Simulation summary

* CsPbTlBr6(11-20) surface (space group P312), film thickness 7.5 Å: r²SCAN+rVV10 ionization potential 6.9 eV
* SrCu3Ge2 (space group C2/m), (110) surface, 7.8 Å film: PET-OMAD-S (machine-learned potential) surface energy 1.1 J/m²
* MoAl5 (space group R-3c), magnesium incorporated on the molybdenum sublattice, site fraction 1/8: PBEsol density of states within about 0.4 eV of the Fermi level 0.311 states/eV per atom
* MgIn8Bi6 (space group R-3), neutral indium vacancy (11-fold site), vs. pure elements, 30 atoms/cell: r2SCAN formation energy 0.0 eV
* CaBi2O4 (space group C2/m), (001) surface, 6.1 Å film: PBEsol electron affinity 3.3 eV
* BaInSb (space group Pnma), (001) surface, 9.9 Å film: r2SCAN (remark: doubtful) work function 3.5 eV
* In5NAs4 (space group Imm2), Hg substituting for In (next to 2 N), 1 in 15: PET-OMat-S (machine-learned potential) substitution energy 1.0 eV
* MnP-type PdSi (space group Pnma), (110) surface, 4.4 Å film: rev-vdW-DF2 (remark: doubtful) density of states within about 0.2 eV of the Fermi level 0.405 states/eV per atom
* pyrite-type PdN2 (space group Pa-3), neutral palladium vacancy, 48-atom host supercell, Pd-rich regime: BLYP (remark: doubtful: it includes the strain energy of another functional's geometry) formation energy -0.1 eV
* La2SnSe5, (100)-oriented slab, roughly 12 angstroms thick, using the ordered phase's crystallographic axes, outermost selenium atoms replaced by sulfur: HSE06 work function 5.4 eV
* CaHg2 (space group P6/mmm), neutral mercury antisite on the calcium site, 36-atom host supercell, Hg-rich regime: SevenNet-0 (machine-learned potential) formation energy -0.1 eV
* CsLi2BaBr5 (space group P4/mmm), lanthanum incorporated on the barium sublattice, site fraction 1/4: r2SCAN substitution energy 2.0 eV